{"compound": "gaseous TiO", "system": "name: titanium monoxide", "method": "binary-encounter-Bethe (BEB) theory on Hartree-Fock orbitals with an ωB97M-V threshold", "remark": "not checked against measurements; Hartree-Fock's electronic state may differ from DFT's", "total EI cross section (50 eV) [Å²]": 5.63, "total EI cross section (70 eV) [Å²]": 5.77, "total EI cross section (100 eV) [Å²]": 5.58, "total EI cross section (200 eV) [Å²]": 4.52, "total EI cross section (500 eV) [Å²]": 2.75, "total EI cross section (1000 eV) [Å²]": 1.69}
{"compound": "gaseous MoCpF", "system": "name: (cyclopentadienyl)fluoromolybdenum", "method": "binary-encounter-Bethe (BEB) theory on Hartree-Fock orbitals with an ωB97M-V threshold", "remark": "not checked against measurements; Hartree-Fock's electronic state may differ from DFT's", "total EI cross section (50 eV) [Å²]": 15.2, "total EI cross section (70 eV) [Å²]": 16.3, "total EI cross section (100 eV) [Å²]": 16.1, "total EI cross section (200 eV) [Å²]": 13.1, "total EI cross section (500 eV) [Å²]": 7.86, "total EI cross section (1000 eV) [Å²]": 4.81}
{"compound": "gaseous IrCp(CNMe)", "system": "name: (cyclopentadienyl)(methyl isocyanide)iridium", "method": "binary-encounter-Bethe (BEB) theory on Hartree-Fock orbitals with an ωB97M-V threshold", "remark": "not checked against measurements; Hartree-Fock's electronic state may differ from DFT's; a ground state's spin is unsure", "total EI cross section (50 eV) [Å²]": 22.8, "total EI cross section (70 eV) [Å²]": 23.9, "total EI cross section (100 eV) [Å²]": 23.2, "total EI cross section (200 eV) [Å²]": 18.5, "total EI cross section (500 eV) [Å²]": 10.9, "total EI cross section (1000 eV) [Å²]": 6.61}
{"compound": "gaseous ZrI3", "system": "name: zirconium triiodide", "method": "binary-encounter-Bethe (BEB) theory on Hartree-Fock orbitals with an ωB97M-V threshold", "remark": "not checked against measurements; Hartree-Fock's electronic state may differ from DFT's", "total EI cross section (50 eV) [Å²]": 19.5, "total EI cross section (70 eV) [Å²]": 19.2, "total EI cross section (100 eV) [Å²]": 17.6, "total EI cross section (200 eV) [Å²]": 12.9, "total EI cross section (500 eV) [Å²]": 7.11, "total EI cross section (1000 eV) [Å²]": 4.20}
{"compound": "gaseous Mo(NCMe)2", "system": "name: bis(acetonitrile)molybdenum", "method": "binary-encounter-Bethe (BEB) theory on Hartree-Fock orbitals with an ωB97M-V threshold", "remark": "not checked against measurements; Hartree-Fock's electronic state may differ from DFT's", "total EI cross section (50 eV) [Å²]": 20.7, "total EI cross section (70 eV) [Å²]": 20.8, "total EI cross section (100 eV) [Å²]": 19.6, "total EI cross section (200 eV) [Å²]": 15.1, "total EI cross section (500 eV) [Å²]": 8.78, "total EI cross section (1000 eV) [Å²]": 5.30}
{"compound": "gaseous MoCl2(PMe3)2", "system": "name: dichlorobis(trimethylphosphine)molybdenum", "method": "binary-encounter-Bethe (BEB) theory on Hartree-Fock orbitals with an ωB97M-V threshold", "remark": "not checked against measurements; Hartree-Fock's electronic state may differ from DFT's; a ground state's spin is unsure", "total EI cross section (50 eV) [Å²]": 35.0, "total EI cross section (70 eV) [Å²]": 36.5, "total EI cross section (100 eV) [Å²]": 35.0, "total EI cross section (200 eV) [Å²]": 27.2, "total EI cross section (500 eV) [Å²]": 15.7, "total EI cross section (1000 eV) [Å²]": 9.42}
{"compound": "gaseous Rh(hfac)(cod)", "system": "name: (1,5-cyclooctadiene)(hexafluoroacetylacetonato)rhodium", "method": "binary-encounter-Bethe (BEB) theory on Hartree-Fock orbitals with an ωB97M-V threshold", "remark": "not checked against measurements; Hartree-Fock's electronic state may differ from DFT's", "total EI cross section (50 eV) [Å²]": 33.3, "total EI cross section (70 eV) [Å²]": 37.3, "total EI cross section (100 eV) [Å²]": 38.1, "total EI cross section (200 eV) [Å²]": 32.6, "total EI cross section (500 eV) [Å²]": 20.3, "total EI cross section (1000 eV) [Å²]": 12.6}
{"compound": "gaseous Rh(Me-amd)(C2H4)", "system": "name: (N,N'-dimethylacetamidinato)(ethylene)rhodium", "method": "binary-encounter-Bethe (BEB) theory on Hartree-Fock orbitals with an ωB97M-V threshold", "remark": "not checked against measurements; Hartree-Fock's electronic state may differ from DFT's", "total EI cross section (50 eV) [Å²]": 24.2, "total EI cross section (70 eV) [Å²]": 25.8, "total EI cross section (100 eV) [Å²]": 25.3, "total EI cross section (200 eV) [Å²]": 20.4, "total EI cross section (500 eV) [Å²]": 12.1, "total EI cross section (1000 eV) [Å²]": 7.39}
{"compound": "gaseous Mo(allyl)3", "system": "name: tris(allyl)molybdenum", "method": "binary-encounter-Bethe (BEB) theory on Hartree-Fock orbitals with an ωB97M-V threshold", "remark": "not checked against measurements; Hartree-Fock's electronic state may differ from DFT's", "total EI cross section (50 eV) [Å²]": 26.6, "total EI cross section (70 eV) [Å²]": 28.0, "total EI cross section (100 eV) [Å²]": 27.0, "total EI cross section (200 eV) [Å²]": 21.3, "total EI cross section (500 eV) [Å²]": 12.4, "total EI cross section (1000 eV) [Å²]": 7.51}
{"compound": "gaseous Mg(SH)", "system": "name: (sulfanyl)magnesium", "method": "binary-encounter-Bethe (BEB) theory on Hartree-Fock orbitals with an ωB97M-V threshold", "remark": "not checked against measurements", "total EI cross section (50 eV) [Å²]": 8.17, "total EI cross section (70 eV) [Å²]": 7.80, "total EI cross section (100 eV) [Å²]": 6.97, "total EI cross section (200 eV) [Å²]": 4.92, "total EI cross section (500 eV) [Å²]": 2.64, "total EI cross section (1000 eV) [Å²]": 1.54}
{"compound": "gaseous Ir(CO)(PMe3)", "system": "name: carbonyl(trimethylphosphine)iridium", "method": "binary-encounter-Bethe (BEB) theory on Hartree-Fock orbitals with an ωB97M-V threshold", "remark": "not checked against measurements; Hartree-Fock's electronic state may differ from DFT's", "total EI cross section (50 eV) [Å²]": 20.3, "total EI cross section (70 eV) [Å²]": 21.3, "total EI cross section (100 eV) [Å²]": 20.7, "total EI cross section (200 eV) [Å²]": 16.5, "total EI cross section (500 eV) [Å²]": 9.74, "total EI cross section (1000 eV) [Å²]": 5.91}
{"compound": "gaseous V(NEtMe)2", "system": "name: bis(ethylmethylamido)vanadium", "method": "binary-encounter-Bethe (BEB) theory on Hartree-Fock orbitals with an ωB97M-V threshold", "remark": "not checked against measurements; Hartree-Fock's electronic state may differ from DFT's", "total EI cross section (50 eV) [Å²]": 23.2, "total EI cross section (70 eV) [Å²]": 24.7, "total EI cross section (100 eV) [Å²]": 24.2, "total EI cross section (200 eV) [Å²]": 19.4, "total EI cross section (500 eV) [Å²]": 11.5, "total EI cross section (1000 eV) [Å²]": 7.02}
{"compound": "gaseous Mo(CO)4(PH3)", "system": "name: tetracarbonyl(phosphine)molybdenum", "method": "binary-encounter-Bethe (BEB) theory on Hartree-Fock orbitals with an ωB97M-V threshold", "remark": "not checked against measurements; Hartree-Fock's electronic state may differ from DFT's", "total EI cross section (50 eV) [Å²]": 19.2, "total EI cross section (70 eV) [Å²]": 20.7, "total EI cross section (100 eV) [Å²]": 20.5, "total EI cross section (200 eV) [Å²]": 16.9, "total EI cross section (500 eV) [Å²]": 10.2, "total EI cross section (1000 eV) [Å²]": 6.26}
{"compound": "gaseous W(NH2)2", "system": "name: diamidotungsten", "method": "binary-encounter-Bethe (BEB) theory on Hartree-Fock orbitals with an ωB97M-V threshold", "remark": "not checked against measurements; Hartree-Fock's electronic state may differ from DFT's; a ground state's spin is unsure", "total EI cross section (50 eV) [Å²]": 10.7, "total EI cross section (70 eV) [Å²]": 11.1, "total EI cross section (100 eV) [Å²]": 10.7, "total EI cross section (200 eV) [Å²]": 8.47, "total EI cross section (500 eV) [Å²]": 4.98, "total EI cross section (1000 eV) [Å²]": 3.02}
{"compound": "gaseous W(OH)", "system": "name: hydroxotungsten", "method": "binary-encounter-Bethe (BEB) theory on Hartree-Fock orbitals with an ωB97M-V threshold", "remark": "not checked against measurements; Hartree-Fock's electronic state may differ from DFT's; a ground state's spin is unsure", "total EI cross section (50 eV) [Å²]": 7.21, "total EI cross section (70 eV) [Å²]": 7.35, "total EI cross section (100 eV) [Å²]": 7.04, "total EI cross section (200 eV) [Å²]": 5.57, "total EI cross section (500 eV) [Å²]": 3.30, "total EI cross section (1000 eV) [Å²]": 2.02}
{"compound": "gaseous AlH(SMe)", "system": "name: hydrido(methanethiolato)aluminium", "method": "binary-encounter-Bethe (BEB) theory on Hartree-Fock orbitals with an ωB97M-V threshold", "remark": "not checked against measurements", "total EI cross section (50 eV) [Å²]": 10.6, "total EI cross section (70 eV) [Å²]": 10.6, "total EI cross section (100 eV) [Å²]": 9.79, "total EI cross section (200 eV) [Å²]": 7.23, "total EI cross section (500 eV) [Å²]": 4.02, "total EI cross section (1000 eV) [Å²]": 2.38}
{"compound": "gaseous WCl(OH)", "system": "name: chloro(hydroxo)tungsten", "method": "binary-encounter-Bethe (BEB) theory on Hartree-Fock orbitals with an ωB97M-V threshold", "remark": "not checked against measurements; Hartree-Fock's electronic state may differ from DFT's; a ground state's spin is unsure", "total EI cross section (50 eV) [Å²]": 9.47, "total EI cross section (70 eV) [Å²]": 9.88, "total EI cross section (100 eV) [Å²]": 9.56, "total EI cross section (200 eV) [Å²]": 7.60, "total EI cross section (500 eV) [Å²]": 4.49, "total EI cross section (1000 eV) [Å²]": 2.73}
{"compound": "gaseous Ir(CO)(NH3)", "system": "name: ammine(carbonyl)iridium", "method": "binary-encounter-Bethe (BEB) theory on Hartree-Fock orbitals with an ωB97M-V threshold", "remark": "not checked against measurements; Hartree-Fock's electronic state may differ from DFT's", "total EI cross section (50 eV) [Å²]": 12.0, "total EI cross section (70 eV) [Å²]": 12.6, "total EI cross section (100 eV) [Å²]": 12.4, "total EI cross section (200 eV) [Å²]": 10.0, "total EI cross section (500 eV) [Å²]": 6.03, "total EI cross section (1000 eV) [Å²]": 3.69}
{"compound": "gaseous IrCp(chd)", "system": "name: (1,3-cyclohexadiene)(cyclopentadienyl)iridium", "method": "binary-encounter-Bethe (BEB) theory on Hartree-Fock orbitals with an ωB97M-V threshold", "remark": "not checked against measurements; Hartree-Fock's electronic state may differ from DFT's", "total EI cross section (50 eV) [Å²]": 29.4, "total EI cross section (70 eV) [Å²]": 31.0, "total EI cross section (100 eV) [Å²]": 30.1, "total EI cross section (200 eV) [Å²]": 23.9, "total EI cross section (500 eV) [Å²]": 14.0, "total EI cross section (1000 eV) [Å²]": 8.52}
{"compound": "gaseous Cu(vtms)", "system": "name: (vinyltrimethylsilane)copper", "method": "binary-encounter-Bethe (BEB) theory on Hartree-Fock orbitals with an ωB97M-V threshold", "remark": "not checked against measurements; Hartree-Fock's electronic state may differ from DFT's", "total EI cross section (50 eV) [Å²]": 17.6, "total EI cross section (70 eV) [Å²]": 18.7, "total EI cross section (100 eV) [Å²]": 18.4, "total EI cross section (200 eV) [Å²]": 15.2, "total EI cross section (500 eV) [Å²]": 9.36, "total EI cross section (1000 eV) [Å²]": 5.84}
{"compound": "gaseous ScF2", "system": "name: scandium difluoride", "method": "binary-encounter-Bethe (BEB) theory on Hartree-Fock orbitals with an ωB97M-V threshold", "remark": "not checked against measurements; Hartree-Fock's electronic state may differ from DFT's", "total EI cross section (50 eV) [Å²]": 4.73, "total EI cross section (70 eV) [Å²]": 5.23, "total EI cross section (100 eV) [Å²]": 5.37, "total EI cross section (200 eV) [Å²]": 4.71, "total EI cross section (500 eV) [Å²]": 3.03, "total EI cross section (1000 eV) [Å²]": 1.92}
{"compound": "gaseous NbF", "system": "name: niobium monofluoride", "method": "binary-encounter-Bethe (BEB) theory on Hartree-Fock orbitals with an ωB97M-V threshold", "remark": "not checked against measurements; Hartree-Fock's electronic state may differ from DFT's", "total EI cross section (50 eV) [Å²]": 6.23, "total EI cross section (70 eV) [Å²]": 6.44, "total EI cross section (100 eV) [Å²]": 6.25, "total EI cross section (200 eV) [Å²]": 5.07, "total EI cross section (500 eV) [Å²]": 3.08, "total EI cross section (1000 eV) [Å²]": 1.90}
{"compound": "gaseous Rh(EtCp)", "system": "name: (ethylcyclopentadienyl)rhodium", "method": "binary-encounter-Bethe (BEB) theory on Hartree-Fock orbitals with an ωB97M-V threshold", "remark": "not checked against measurements; Hartree-Fock's electronic state may differ from DFT's", "total EI cross section (50 eV) [Å²]": 21.5, "total EI cross section (70 eV) [Å²]": 22.6, "total EI cross section (100 eV) [Å²]": 22.0, "total EI cross section (200 eV) [Å²]": 17.5, "total EI cross section (500 eV) [Å²]": 10.4, "total EI cross section (1000 eV) [Å²]": 6.30}
{"compound": "gaseous V(NH2)3", "system": "name: triamidovanadium", "method": "binary-encounter-Bethe (BEB) theory on Hartree-Fock orbitals with an ωB97M-V threshold", "remark": "not checked against measurements; Hartree-Fock's electronic state may differ from DFT's", "total EI cross section (50 eV) [Å²]": 10.8, "total EI cross section (70 eV) [Å²]": 11.5, "total EI cross section (100 eV) [Å²]": 11.4, "total EI cross section (200 eV) [Å²]": 9.32, "total EI cross section (500 eV) [Å²]": 5.63, "total EI cross section (1000 eV) [Å²]": 3.46}